Task: estimate the r²SCAN + T-matrix and Boltzmann transport result for Fe_i in wurtzite ZnO in P6_3mc (defect conc. 1E20/cm3, q = +3, 5 unpaired e⁻, directional avg., excl. free-carrier scattering) (remark: this method missed its lab check on dopants that give free carriers; the defect's scattering is probably a little low; leaves out scattering by the defect's spin or reorientation).
Answer: lattice thermal conductivity at 300 K (free paths limited by boundaries to 20 nm) 7.14 W/(m K), lattice thermal conductivity at 300 K (free paths limited by boundaries to 100 nm) 10.8 W/(m K) and lattice thermal conductivity at 300 K (free paths limited by boundaries to 1000 nm) 14.7 W/(m K)

Q: What does r²SCAN + T-matrix and Boltzmann transport give for Co_i in 4H-SiC in P6_3mc (4H, Q = +1, 2 unpaired e⁻, carrier–phonon scattering omitted, 1e20 cm⁻³ defects, trace/3) (remark: this method missed its lab check on dopants that give free carriers; the defect's scattering is probably a little low; leaves out scattering by the defect's spin or reorientation)?
A: The lattice thermal conductivity at 300 K (with only the defect's force-constant change, as if it had no mass) is 336 W/(m K).